First-principles data

compound	system	method	remark	result
Si–H oxidation in Si(SiH3)3–H (Si cluster model) by HOCl(aq)	oxidation by a one-step mechanism, 1 mol dm⁻³ etchant, 3 explicit water molecules added	PBE0-D3(BJ)/SMD//B3LYP-D4	this method missed its lab check	Gibbs energy of the reactant complex relative to the separated reactants (25 °C) 30.6 kJ/mol; Gibbs energy of the transition state relative to the separated reactants (Si-O forms, H-O forms, Si-H breaks, O-Cl breaks and 2 H transfers, 25 °C) 110.0 kJ/mol; Gibbs energy of the product complex relative to the separated reactants (25 °C) -317.3 kJ/mol
the aqueous oxidation of the Si-Si bond of SiH2(OH)-SiH(SiH3)2 (a cluster model of silicon) by H2O2	3 further explicit waters, etchant at 1 mol/L, multistep oxidation	ωB97M-V/SMD//B3LYP-D4	this method missed its lab check	Gibbs energy of the reactant complex relative to the separated reactants (25 °C) 25.9 kJ/mol; Gibbs energy of the first intermediate relative to the separated reactants (adduct, 25 °C) 70.7 kJ/mol; Gibbs energy of the second transition state relative to the separated reactants (2 H transfers, 25 °C) 73.8 kJ/mol; Gibbs energy of the second intermediate relative to the separated reactants (adduct, 25 °C) 38.0 kJ/mol; Gibbs energy of the third transition state relative to the separated reactants (Si-O forms, Si-Si breaks, O-O breaks and H transfer, 25 °C) 90.9 kJ/mol; Gibbs energy of the product complex relative to the separated reactants (25 °C) -494.7 kJ/mol
aqueous Si-O scission with NH2O⁻ as the etching species (Si(OSiH3)2(OH)-OSiH3 cluster for SiO2)	associative pathway, 3 additional explicit waters, etchant concentration 1 mol/L	PBE0-D3(BJ)/SMD//B3LYP-D4	this method missed its lab check	Gibbs energy of the reactant complex relative to the separated reactants (25 °C) -26.3 kJ/mol; Gibbs energy of the first transition state relative to the separated reactants (Si-O forms and 2 H transfers, 25 °C) 36.4 kJ/mol; Gibbs energy of the first intermediate relative to the separated reactants (adduct, 25 °C) -1.5 kJ/mol; Gibbs energy of the second transition state relative to the separated reactants (Si-O forms, 25 °C) 49.6 kJ/mol; Gibbs energy of the second intermediate relative to the separated reactants (adduct, 25 °C) 37.3 kJ/mol; Gibbs energy of the third transition state relative to the separated reactants (Si-O breaks and H transfer, 25 °C) 38.6 kJ/mol
Ge-H cleavage reaction between the HF2⁻ anion and SiGe in aqueous media (cluster model: GeH(SiH3)2-H)	3 additional explicit water molecules, 1 M etchant, direct pathway without adduct formation	DLPNO-CCSD(T)/CBS//B3LYP-D4 plus ωB97M-V/SMD solvation	this method missed its lab check	Gibbs energy of the reactant complex relative to the separated reactants (25 °C) 29.0 kJ/mol; Gibbs energy of the transition state relative to the separated reactants (2 Ge-F bonds form, Ge-H breaks and H transfer, 25 °C) 153.6 kJ/mol; Gibbs energy of the product complex relative to the separated reactants (25 °C) 36.5 kJ/mol
the aqueous cleavage of the Ge-O bond of GeF3-OGe(OH)3 (a cluster model of GeO2) by H2O2 (keeping its O-O bond)	3 further explicit waters, etchant at 1 mol/L, associative path	ωB97M-V/C-PCM//B3LYP-D4	this method missed its lab check	Gibbs energy of the reactant complex relative to the separated reactants (25 °C) 33.7 kJ/mol; Gibbs energy of the first intermediate relative to the separated reactants (adduct, 25 °C) -2.9 kJ/mol; Gibbs energy of the second intermediate relative to the separated reactants (adduct, 25 °C) 1.2 kJ/mol; Gibbs energy of the third transition state relative to the separated reactants (Ge-O forms, 25 °C) -4.7 kJ/mol; Gibbs energy of the third intermediate relative to the separated reactants (adduct, 25 °C) -6.5 kJ/mol; Gibbs energy of the fourth intermediate relative to the separated reactants (adduct, 25 °C) -36.7 kJ/mol
wet-etch step in which aqueous HF2⁻ cleaves the Ge-H bond of the Ge cluster model GeH(GeH3)(OH)-H	3 additional explicit water molecules, 1 M etchant, direct pathway without adduct formation	ωB97M-V/SMD//B3LYP-D4	this method missed its lab check	Gibbs energy of the reactant complex relative to the separated reactants (25 °C) 19.5 kJ/mol; Gibbs energy of the transition state relative to the separated reactants (Ge-F forms, Ge-H breaks and H transfer, 25 °C) 117.5 kJ/mol; Gibbs energy of the product complex relative to the separated reactants (25 °C) -10.5 kJ/mol
aqueous Si(OH)2O(SiH2O)2 + H3PO4 ring-opening reaction (Si–O scission at Si(OH)2-O, cluster model of strained SiO2)	associative pathway, 3 additional explicit waters, etchant concentration 1 mol/L	PBE0-D3(BJ)/SMD//B3LYP-D4	this method missed its lab check	Gibbs energy of the reactant complex relative to the separated reactants (25 °C) 10.4 kJ/mol; Gibbs energy of the first transition state relative to the separated reactants (Si-O forms, 25 °C) 64.9 kJ/mol; Gibbs energy of the first intermediate relative to the separated reactants (adduct, 25 °C) 47.6 kJ/mol; Gibbs energy of the second transition state relative to the separated reactants (H transfer, 25 °C) 54.4 kJ/mol; Gibbs energy of the second intermediate relative to the separated reactants (adduct, 25 °C) 49.5 kJ/mol; Gibbs energy of the third transition state relative to the separated reactants (Si-O breaks and 2 H transfers, 25 °C) 69.3 kJ/mol
the aqueous cleavage of the Si-Si bond of Si(SiH3)2(OH)-SiH3 (a cluster model of silicon) by HF	no further explicit waters, etchant at 1 mol/L, direct path with no adduct	r2SCAN-D4/SMD//B3LYP-D4	this method missed its lab check	Gibbs energy of the reactant complex relative to the separated reactants (25 °C) 1.9 kJ/mol; Gibbs energy of the transition state relative to the separated reactants (Si-F forms, Si-Si breaks and H transfer, 25 °C) 146.3 kJ/mol; Gibbs energy of the product complex relative to the separated reactants (25 °C) -99.0 kJ/mol
wet-etch step in which aqueous HF2⁻ cleaves the Ge-H bond of the Ge cluster model GeH(GeH3)2-H	6 additional explicit water molecules, 1 M etchant, direct pathway without adduct formation	PBE0-D3(BJ)/SMD//B3LYP-D4	this method missed its lab check	Gibbs energy of the reactant complex relative to the separated reactants (25 °C) 32.7 kJ/mol; Gibbs energy of the transition state relative to the separated reactants (Ge-F forms, Ge-H breaks and H transfer, 25 °C) 132.1 kJ/mol; Gibbs energy of the product complex relative to the separated reactants (25 °C) 38.2 kJ/mol
aqueous Ge-O scission with OH⁻ as the etching species (Ge(OH)2F-OGe(OH)3 cluster for GeO2)	associative pathway, 3 additional explicit waters, etchant concentration 1 mol/L	PBE0-D3(BJ)/SMD//B3LYP-D4	this method missed its lab check	Gibbs energy of the reactant complex relative to the separated reactants (25 °C) -36.3 kJ/mol; Gibbs energy of the first transition state relative to the separated reactants (Ge-O forms and H transfer, 25 °C) -14.7 kJ/mol; Gibbs energy of the intermediate relative to the separated reactants (adduct, 25 °C) -63.4 kJ/mol; Gibbs energy of the second transition state relative to the separated reactants (Ge-O breaks, 25 °C) -12.9 kJ/mol; Gibbs energy of the product complex relative to the separated reactants (25 °C) -59.8 kJ/mol
aqueous-phase oxidation of SiH2(OH)-SiH2OH (a model cluster for silicon) by HO2⁻ at the Si-Si bond	explicit solvation by 3 extra waters, 1 molar etchant, oxidation in more than one elementary step	LC-ωPBE-D3(BJ)/SMD//B3LYP-D4	this method missed its lab check	Gibbs energy of the reactant complex relative to the separated reactants (25 °C) -15.8 kJ/mol; Gibbs energy of the first transition state relative to the separated reactants (Si-O forms, 25 °C) 11.6 kJ/mol; Gibbs energy of the intermediate relative to the separated reactants (adduct, 25 °C) -5.8 kJ/mol; Gibbs energy of the second transition state relative to the separated reactants (Si-O forms, Si-Si breaks, O-O breaks and H transfer, 25 °C) 42.2 kJ/mol; Gibbs energy of the product complex relative to the separated reactants (25 °C) -578.3 kJ/mol
aqueous cleavage of the Si-Si bond of SiH3-SiH3 (a cluster model of silicon) by OH⁻ with N(CH3)4⁺	3 additional explicit water molecules, 1 M preassociated etchant, associative pathway	ωB97M-V/C-PCM//B3LYP-D4	this method missed its lab check	Gibbs energy of the reactant complex relative to the separated reactants (25 °C) 27.9 kJ/mol; Gibbs energy of the first transition state relative to the separated reactants (Si-O forms, 25 °C) 36.5 kJ/mol; Gibbs energy of the first intermediate relative to the separated reactants (adduct, 25 °C) 17.9 kJ/mol; Gibbs energy of the second transition state relative to the separated reactants (Si-Si breaks, 25 °C) 22.6 kJ/mol; Gibbs energy of the second intermediate relative to the separated reactants (with the bond broken and a new group on the center, 25 °C) 5.3 kJ/mol; Gibbs energy of the third transition state relative to the separated reactants (H transfer, 25 °C) 7.7 kJ/mol
the aqueous cleavage of the Si-O bond of Si(OSiH3)2(CH3)-OSiH3 (a cluster model of a low-k organosilicate) by H3PO4	3 further explicit waters, etchant at 1 mol/L, associative path	ωB97M-V/C-PCM//B3LYP-D4	this method missed its lab check	Gibbs energy of the reactant complex relative to the separated reactants (25 °C) 29.9 kJ/mol; Gibbs energy of the intermediate relative to the separated reactants (adduct, 25 °C) 95.3 kJ/mol; Gibbs energy of the second transition state relative to the separated reactants (Si-O breaks and H transfer, 25 °C) 93.5 kJ/mol; Gibbs energy of the product complex relative to the separated reactants (25 °C) 21.6 kJ/mol
F⁻ attack on a Ge(SiH3)(OH)2-SiH3 cluster representing SiGe with Ge–Si bond rupture in aqueous medium	6 additional explicit water molecules, 1 M etchant, direct pathway without adduct formation	r2SCAN-D4/SMD//B3LYP-D4	this method missed its lab check	Gibbs energy of the reactant complex relative to the separated reactants (25 °C) -3.5 kJ/mol; Gibbs energy of the first transition state relative to the separated reactants (Ge-F forms and Ge-Si breaks, 25 °C) 120.4 kJ/mol; Gibbs energy of the intermediate relative to the separated reactants (with the bond broken and a new group on the center, 25 °C) 104.8 kJ/mol; Gibbs energy of the second transition state relative to the separated reactants (H transfer, 25 °C) 96.6 kJ/mol; Gibbs energy of the product complex relative to the separated reactants (25 °C) 9.5 kJ/mol
aqueous cleavage of the Si-Si bond of SiH-Si under the dimer of a nine-atom cage cut from Si(100) and capped with H (a cluster model of silicon) by water	3 additional explicit water molecules, pure water, direct pathway without an adduct	ωB97M-V/SMD//B3LYP-D4	this method missed its lab check	Gibbs energy of the reactant complex relative to the separated reactants (25 °C) 22.6 kJ/mol; Gibbs energy of the first transition state relative to the separated reactants (Si-O forms, Si-Si breaks and 2 H transfers, 25 °C) 128.7 kJ/mol; Gibbs energy of the intermediate relative to the separated reactants (with the bond broken and a new group on the center, 25 °C) 107.7 kJ/mol; Gibbs energy of the second transition state relative to the separated reactants (2 H transfers, 25 °C) 109.6 kJ/mol; Gibbs energy of the product complex relative to the separated reactants (25 °C) -34.6 kJ/mol
Si(CH3)3–OSiH3 + NH3 (aqueous Si–O cleavage, low-k organosilicate cluster model)	associative pathway, 3 additional explicit waters, etchant concentration 1 mol/L	LC-ωPBE-D3(BJ)/SMD//B3LYP-D4	this method missed its lab check	Gibbs energy of the reactant complex relative to the separated reactants (25 °C) 33.6 kJ/mol; Gibbs energy of the intermediate relative to the separated reactants (adduct, 25 °C) 76.9 kJ/mol; Gibbs energy of the second transition state relative to the separated reactants (Si-O breaks, 25 °C) 111.4 kJ/mol; Gibbs energy of the product complex relative to the separated reactants (25 °C) 79.0 kJ/mol